Calculated properties

Calculations on AlIn₅AsP₃Sb₂ (space group Pm) with r2SCAN yield an energy of mixing from In5AlP4Sb2 and In5AlAs4Sb2 in the Pm structure of -0.610 meV/atom.